According to r2SCAN, Mg substituting for Zn (site 3 of 3) in Sc4AuZn3 [P4/mmm] (1 in 12) has a density of states within about 0.4 eV of the Fermi level of 0.676 states/eV per atom.

At the optPBE-vdW level, Mo5RuAgAl [No. 25] shows a density of states within about 0.4 eV of the Fermi level of 0.640 states/eV per atom.

At the SCAN+rVV10 level, tungsten on the tantalum site (site 2 of 2) in ZrTa4C5 [No. 139] (1/20 substitution) shows a density of states within about 0.4 eV of the Fermi level of 0.286 states/eV per atom.

According to BEEF-vdW, Ta5BGe3 [No. 193] has a density of states within about 0.4 eV of the Fermi level of 0.430 states/eV per atom.

According to MS-B86bl, WRuGe2 [No. 225] has a density of states within about 0.4 eV of the Fermi level of 1.081 states/eV per atom.

At the r2SCAN level, the neutral molybdenum vacancy (site 2 of 2) in NbMo5Ir2 [No. 115] (calculated in a cell of 32 atoms) shows a density of states within about 0.4 eV of the Fermi level of 0.981 states/eV per atom.

According to r²SCAN+SOC, neutral interstitial hydrogen in Pb2AsI [No. 160] (calculated in a cell of 28 atoms) has a density of states within about 0.4 eV of the Fermi level of 0.183 states/eV per atom.

According to vdW-DF3-opt2, bismuth on the selenium site (site 3 of 4) in 4Ha-tantalum diselenide (1/24 substitution) has a density of states within about 0.4 eV of the Fermi level of 0.697 states/eV per atom.

According to PBEsol, a neutral Co vacancy (site 4 of 4) in Hf3Co8Cu [R3m] (36-atom cell) has a density of states within about 0.4 eV of the Fermi level of 1.229 states/eV per atom, a spin polarisation near the Fermi level of -33.61 %, a net spin moment of the cell of 16.02 μB and a largest spin moment on one atom of 0.977 μB.

According to PBEsol, MgYRh2Si2 [No. 12] has a density of states within about 0.4 eV of the Fermi level of 0.450 states/eV per atom.

According to optB86b-vdW, TiNiCu4Al2 [No. 47] has a density of states within about 0.4 eV of the Fermi level of 0.588 states/eV per atom.

At the r²SCAN+rVV10 level, CrRhNi2 [No. 22] (remark: doubtful) shows a density of states within about 0.4 eV of the Fermi level of 1.113 states/eV per atom and a largest spin moment on one atom of 2.512 μB.

At the r²SCAN+SOC level, palladium on the aluminum site in CsCl-type ruthenium aluminide (1/16 substitution) shows a density of states within about 0.4 eV of the Fermi level of 0.762 states/eV per atom.

According to HSE06, niobium on the titanium site (next to 9 Pd and 5 Ti) in Ti3Pd5 [No. 123] (1/12 substitution) (remark: doubtful: this method may have relaxed the cell to another structure than the given one) has a density of states within about 0.4 eV of the Fermi level of 0.474 states/eV per atom.

According to rev-vdW-DF2, PtAgF4 [No. 69] has a density of states within about 0.4 eV of the Fermi level of 1.063 states/eV per atom.

At the MGGAC level, lead on the ruthenium site in B2 TiRu (1/16 substitution) shows a density of states within about 0.4 eV of the Fermi level of 0.348 states/eV per atom.

According to LDA, aluminum on the cobalt site in cobalt distannide [No. 140] (1/8 substitution) has a density of states within about 0.4 eV of the Fermi level of 0.564 states/eV per atom.

At the vdW-DF3-opt2 level, a neutral Te vacancy in YAsTe [P4/nmm] (48-atom cell) shows a density of states within about 0.4 eV of the Fermi level of 0.249 states/eV per atom.

At the LDA level, TiIr7 [No. 225] shows a density of states within about 0.4 eV of the Fermi level of 0.775 states/eV per atom.

At the HSE06 level, a neutral Sn vacancy in Y3NiGa3Sn2 [P31m] (27-atom cell) shows a density of states within about 0.4 eV of the Fermi level of 0.403 states/eV per atom.

According to PBEsol, tin on the gallium site in Y2CuGa [No. 123] (1/8 substitution) has a density of states within about 0.4 eV of the Fermi level of 0.708 states/eV per atom.

At the vdW-DF3-opt1 level, palladium on the platinum site in Pt2NiCu9 [No. 164] (1/6 substitution) shows a density of states within about 0.4 eV of the Fermi level of 0.561 states/eV per atom.

At the r2SCAN level, lithium on the aluminum site in WAl12 [No. 204] (1/48 substitution) shows a density of states within about 0.4 eV of the Fermi level of 0.350 states/eV per atom.

According to SCAN+rVV10, iridium on the copper site in triclinic copper tungstate (1/4 substitution) (remark: not the ground state) has a density of states within about 0.4 eV of the Fermi level of 0.206 states/eV per atom, a spin polarisation near the Fermi level of -87.33 %, a net spin moment of the cell of 2 μB and a largest spin moment on one atom of 0.578 μB.